According to PBEsol+U, GaVO4 (Cmcm) has a CBM effective mass of 3.06 m_0. According to SCAN+rVV10, NaInI4 (I-4, #82) has a CBM effective mass of 0.64 m_0. According to optB88-vdW, CaAgRhH6 (F-43m, #216) has a CBM effective mass of 0.59 m_0. According to r2SCAN+D3(BJ), Hg3As2Cl2 (P-1, #2) has a CBM effective mass of 0.30 m_0. According to r2SCAN+rVV10, Sr3SnO4 (Amm2) has a CBM effective mass of 1.24 m_0. At the GGA-PBEsol level, ordered SrSe0.25Te0.75 (Cmmm, #65) (remark: doubtful) shows a CBM effective mass of 0.34 m_0. According to r²SCAN, Cs2HgSnSe4 (I-4, #82) has a CBM effective mass of 0.35 m_0. According to r²SCAN, MgCdZn2O4 (R3m) has a CBM effective mass of 0.22 m_0. At the BLYP+D4 level, Be2Zn2STe3 (Pmm2, #25) shows a CBM effective mass of 0.25 m_0. At the r²SCAN level, Sr2ZnO3 (Imm2, #44) shows a CBM effective mass of 0.41 m_0. According to r²SCAN, Cs2KRhH6 (Fm-3m, #225) has a CBM effective mass of 0.80 m_0. At the TASK level, SrZrO2Te (P4mm) shows a CBM effective mass of 0.43 m_0. According to r²SCAN, CsRbK2Au2Bi2 (Pm, #6) has a CBM effective mass of 0.27 m_0. At the GGA-PBEsol level, RbNaMg2Sb2 (P4mm, #99) shows a CBM effective mass of 0.13 m_0. At the WC level, Ag2PbSe2O8 (R-3m, #166) shows a CBM effective mass of 0.48 m_0. According to HSE, Cs2SiCl5I (I4mm, #107) has a CBM effective mass of 0.62 m_0. According to r²SCAN, YAgS2 (P2/m, #10) (remark: doubtful) has a CBM effective mass of 0.81 m_0. According to SG4, BaCaLaNbO6 (Cm, #8) has a CBM effective mass of 1.68 m_0. At the r²SCAN level, BeZnS2 (I-42d) shows a CBM effective mass of 0.39 m_0. According to LDA, Sr4SbPBr2 (I-4m2, #119) has a CBM effective mass of 0.34 m_0. According to r²SCAN, Si7C5 (P31m, #157) has a CBM effective mass of 0.34 m_0. At the r2SCAN+rVV10 level, SrPb2O2F2 (C2/m, #12) shows a CBM effective mass of 0.82 m_0. According to GGA-PBEsol, Mg4HgSeTe4 (Imm2) has a CBM effective mass of 0.15 m_0. At the r²SCAN level, BeCu2Br4 (I-42m, #121) shows a CBM effective mass of 0.28 m_0.